Simulation summary

crystal & space group & case & theory & remark & result & experiment \\
\hline
MgZn5S6 & C222 & -2% uniaxial strain along [001] & GGA-PBEsol & - & onset of the high-absorption region (α ≥ 10/μm) 3.701 eV; optical reflectance for 589 nm light 20.93 %; optical constant n at 589 nm 2.686; optical extinction coefficient at a wavelength of 589 nm 0.003; optical constant n at 193 nm 2.285; optical extinction coefficient at a wavelength of 193 nm 2.159 & - \\
LaInO3 & Pm-3m & - & GGA-PBEsol & - & onset of the high-absorption region (α ≥ 10/μm) 3.339 eV; optical reflectance for 589 nm light 18.85 %; optical constant n at 589 nm 2.534; optical extinction coefficient at a wavelength of 589 nm 0.003; optical constant n at 193 nm 2.118; optical extinction coefficient at a wavelength of 193 nm 1.471 & - \\
cubic potassium cadmium fluoride & - & at the lattice parameters of RbCdF3 & evGW0@r2SCAN & - & onset of the high-absorption region (α ≥ 10/μm) 8.799 eV; optical reflectance for 589 nm light 2.573 %; optical constant n at 589 nm 1.382; optical extinction coefficient at a wavelength of 589 nm 0.000; optical constant n at 193 nm 1.456; optical extinction coefficient at a wavelength of 193 nm 0.000 & unstrained KCdF3 (Pnma): refractive index 1.46 (at 589 nm) \\
germanium oxide (GeO2) & Ama2, no. 40 & - & HSE & - & onset of the high-absorption region (α ≥ 10/μm) 6.373 eV; optical reflectance for 589 nm light 5.102 %; optical constant n at 589 nm 1.584; optical extinction coefficient at a wavelength of 589 nm 0.000; optical constant n at 193 nm 1.931; optical extinction coefficient at a wavelength of 193 nm 0.163 & GeO2 (quartz, P3121): refractive index 1.735 \\
Bi2TeO6 & Cmce & - & r²SCAN & - & onset of the high-absorption region (α ≥ 10/μm) 3.376 eV; optical reflectance for 589 nm light 17.57 %; optical constant n at 589 nm 2.443; optical extinction coefficient at a wavelength of 589 nm 0.001; optical constant n at 193 nm 2.426; optical extinction coefficient at a wavelength of 193 nm 1.361 & - \\
LiCu3ZrTe4 & P-43m, no. 215 & [001]–[110] shear strain: +2.4% & GGA-PBEsol & - & onset of the high-absorption region (α ≥ 10/μm) 1.976 eV; optical reflectance for 589 nm light 40.12 %; optical constant n at 589 nm 4.290; optical extinction coefficient at a wavelength of 589 nm 0.823; optical constant n at 193 nm 2.068; optical extinction coefficient at a wavelength of 193 nm 2.034 & - \\
lithium hydrogen selenide (LiHSe) & Cc, no. 9 & - & WC & - & onset of the high-absorption region (α ≥ 10/μm) 4.332 eV; optical reflectance for 589 nm light 13.14 %; optical constant n at 589 nm 2.138; optical extinction coefficient at a wavelength of 589 nm 0.000; optical constant n at 193 nm 2.474; optical extinction coefficient at a wavelength of 193 nm 1.772 & - \\
Mg2Zn5S5Se2 & Cm & - & GGA-PBEsol & - & onset of the high-absorption region (α ≥ 10/μm) 3.330 eV; optical reflectance for 589 nm light 22.00 %; optical constant n at 589 nm 2.755; optical extinction coefficient at a wavelength of 589 nm 0.167; optical constant n at 193 nm 2.120; optical extinction coefficient at a wavelength of 193 nm 1.968 & - \\
Ca3MgS4 & Cmmm & - & r²SCAN & - & onset of the high-absorption region (α ≥ 10/μm) 4.031 eV; optical reflectance for 589 nm light 16.05 %; optical constant n at 589 nm 2.337; optical extinction coefficient at a wavelength of 589 nm 0.000; optical constant n at 193 nm 2.692; optical extinction coefficient at a wavelength of 193 nm 1.376 & - \\
Sr2SnCl8 & C2/m, no. 12 & - & DD-r2SCANH & - & onset of the high-absorption region (α ≥ 10/μm) 6.419 eV; optical reflectance for 589 nm light 6.724 %; optical constant n at 589 nm 1.700; optical extinction coefficient at a wavelength of 589 nm 0.000; optical constant n at 193 nm 1.942; optical extinction coefficient at a wavelength of 193 nm 0.151 & - \\
LiSbO2 & P4/nmm, no. 129 & - & DD-RSH-CAM & - & onset of the high-absorption region (α ≥ 10/μm) 1.881 eV; optical reflectance for 589 nm light 26.67 %; optical constant n at 589 nm 2.887; optical extinction coefficient at a wavelength of 589 nm 0.800; optical constant n at 193 nm 1.465; optical extinction coefficient at a wavelength of 193 nm 1.434 & - \\
Mg2Ta2O7 & C2/m & - & mBJ & - & onset of the high-absorption region (α ≥ 10/μm) 5.819 eV; optical reflectance for 589 nm light 7.859 %; optical constant n at 589 nm 1.779; optical extinction coefficient at a wavelength of 589 nm 0.000; optical constant n at 193 nm 2.195; optical extinction coefficient at a wavelength of 193 nm 0.516 & - \\
CdI3 & C2 & +1.6% biaxial strain in the (100) plane & HSE & - & onset of the high-absorption region (α ≥ 10/μm) 3.123 eV; optical reflectance for 589 nm light 15.36 %; optical constant n at 589 nm 2.289; optical extinction coefficient at a wavelength of 589 nm 0.000; optical constant n at 193 nm 1.882; optical extinction coefficient at a wavelength of 193 nm 0.578 & - \\
K4NaLiB2P4 & Cm & - & r²SCAN & - & onset of the high-absorption region (α ≥ 10/μm) 2.656 eV; optical reflectance for 589 nm light 20.34 %; optical constant n at 589 nm 2.643; optical extinction coefficient at a wavelength of 589 nm 0.000; optical constant n at 193 nm 1.721; optical extinction coefficient at a wavelength of 193 nm 1.195 & - \\
Cd2PbSe2Te & P3m1, no. 156 & - & GGA-PBEsol & - & onset of the high-absorption region (α ≥ 10/μm) 1.628 eV; optical reflectance for 589 nm light 28.34 %; optical constant n at 589 nm 3.108; optical extinction coefficient at a wavelength of 589 nm 0.687; optical constant n at 193 nm 1.495; optical extinction coefficient at a wavelength of 193 nm 1.784 & - \\
B3 zinc(II) oxide & - & - & GGA-PBEsol & doubtful & onset of the high-absorption region (α ≥ 10/μm) 2.228 eV & - \\
Mg2As2O7 & C2/m & on the lattice of Mg2Ta2O7 & HSE & - & onset of the high-absorption region (α ≥ 10/μm) 5.615 eV; optical reflectance for 589 nm light 6.881 %; optical constant n at 589 nm 1.711; optical extinction coefficient at a wavelength of 589 nm 0.000; optical constant n at 193 nm 1.955; optical extinction coefficient at a wavelength of 193 nm 0.309 & - \\
ordered Sc2Si1.5Ge0.5O7 & R-3m, no. 166 & - & r²SCAN & - & onset of the high-absorption region (α ≥ 10/μm) 5.189 eV; optical reflectance for 589 nm light 12.20 %; optical constant n at 589 nm 2.073; optical extinction coefficient at a wavelength of 589 nm 0.000; optical constant n at 193 nm 2.387; optical extinction coefficient at a wavelength of 193 nm 0.974 & - \\
AgCuIn2S4 & I-42m, no. 121 & [001]–[110] shear strain: +2.25% & HSE & - & onset of the high-absorption region (α ≥ 10/μm) 2.939 eV; optical reflectance for 589 nm light 19.30 %; optical constant n at 589 nm 2.548; optical extinction coefficient at a wavelength of 589 nm 0.199; optical constant n at 193 nm 2.449; optical extinction coefficient at a wavelength of 193 nm 1.276 & - \\
CH6N3O4Re & P-1, no. 2 & - & HSE06+D3(BJ) & - & onset of the high-absorption region (α ≥ 10/μm) 5.654 eV; optical reflectance for 589 nm light 8.528 %; optical constant n at 589 nm 1.825; optical extinction coefficient at a wavelength of 589 nm 0.000; optical constant n at 193 nm 1.524; optical extinction coefficient at a wavelength of 193 nm 1.098 & - \\
ordered Hf0.25Zr0.75O2 & I-42m, no. 121 & +0.75% (100) biaxial strain & HSE & doubtful: the differences between the cells may be largely numerical noise or rounding & onset of the high-absorption region (α ≥ 10/μm) 5.927 eV; optical extinction coefficient at a wavelength of 193 nm 0.443 & - \\
CsSbN2 & Fd-3m, no. 227 & - & r²SCAN & - & onset of the high-absorption region (α ≥ 10/μm) 2.333 eV; optical reflectance for 589 nm light 19.34 %; optical constant n at 193 nm 2.139; optical extinction coefficient at a wavelength of 193 nm 0.684 & - \\
Sc6TeO12 & R-3, no. 148 & - & r²SCAN & - & onset of the high-absorption region (α ≥ 10/μm) 5.227 eV; optical reflectance for 589 nm light 13.01 %; optical constant n at 589 nm 2.128; optical extinction coefficient at a wavelength of 589 nm 0.000; optical constant n at 193 nm 2.772 & - \\
ordered Zn0.5Cd0.5GeP1.5As0.5 & P1, no. 1 & - & r²SCAN & - & onset of the high-absorption region (α ≥ 10/μm) 1.939 eV; optical reflectance for 589 nm light 40.72 %; optical constant n at 589 nm 4.323; optical extinction coefficient at a wavelength of 589 nm 0.914; optical constant n at 193 nm 1.543; optical extinction coefficient at a wavelength of 193 nm 2.528 & - \\
ScB3N4 & P-43m & P-42m order & B3PW91 & - & onset of the high-absorption region (α ≥ 10/μm) 5.322 eV; optical reflectance for 589 nm light 16.21 %; optical constant n at 589 nm 2.348; optical extinction coefficient at a wavelength of 589 nm 0.000; optical constant n at 193 nm 3.350 & - \\
pyrochlore bismuth pyrostannate & - & +2% [110] uniaxial strain & r²SCAN & - & onset of the high-absorption region (α ≥ 10/μm) 3.950 eV; optical reflectance for 589 nm light 17.35 %; optical constant n at 589 nm 2.428; optical extinction coefficient at a wavelength of 589 nm 0.000; optical constant n at 193 nm 2.058; optical extinction coefficient at a wavelength of 193 nm 1.954 & - \\
RbAlSe2O8 & P-3m1, no. 164 & 8 GPa & GGA-PBEsol & - & onset of the high-absorption region (α ≥ 10/μm) 4.617 eV; optical reflectance for 589 nm light 8.978 %; optical constant n at 589 nm 1.856; optical extinction coefficient at a wavelength of 589 nm 0.000; optical constant n at 193 nm 1.860; optical extinction coefficient at a wavelength of 193 nm 0.425 & - \\
strontium metaniobate (SrNb2O6) & P-31m, no. 162 & - & MN12-L & - & onset of the high-absorption region (α ≥ 10/μm) 4.793 eV; optical reflectance for 589 nm light 12.81 %; optical constant n at 589 nm 2.115; optical extinction coefficient at a wavelength of 589 nm 0.000; optical constant n at 193 nm 1.977; optical extinction coefficient at a wavelength of 193 nm 1.250 & - \\
K2PbSnGeTe4 & Cm, no. 8 & - & mBEEF & - & onset of the high-absorption region (α ≥ 10/μm) 1.389 eV; optical reflectance for 589 nm light 34.57 %; optical constant n at 589 nm 3.371; optical extinction coefficient at a wavelength of 589 nm 1.226; optical constant n at 193 nm 1.143; optical extinction coefficient at a wavelength of 193 nm 1.536 & - \\
KO2I & C2/c, no. 15 & - & HSEsol & - & onset of the high-absorption region (α ≥ 10/μm) 3.427 eV; optical reflectance for 589 nm light 11.58 %; optical constant n at 589 nm 2.032; optical extinction coefficient at a wavelength of 589 nm 0.000; optical constant n at 193 nm 1.625; optical extinction coefficient at a wavelength of 193 nm 0.684 & - \\
Pb2SnTiO6 & P4/mmm, no. 123 & - & QSGW & - & onset of the high-absorption region (α ≥ 10/μm) 4.958 eV; optical reflectance for 589 nm light 16.62 %; optical constant n at 589 nm 2.377; optical extinction coefficient at a wavelength of 589 nm 0.000; optical constant n at 193 nm 2.690; optical extinction coefficient at a wavelength of 193 nm 1.228 & - \\
Hf2SnS4Se2 & P3m1, no. 156 & (0001) plane strained biaxially by +1.5%, remaining dimensions unchanged & r2SCAN+D3(BJ) & - & onset of the high-absorption region (α ≥ 10/μm) 2.200 eV; optical reflectance for 589 nm light 32.54 %; optical constant n at 589 nm 3.626; optical extinction coefficient at a wavelength of 589 nm 0.317; optical constant n at 193 nm 2.443; optical extinction coefficient at a wavelength of 193 nm 1.863 & - \\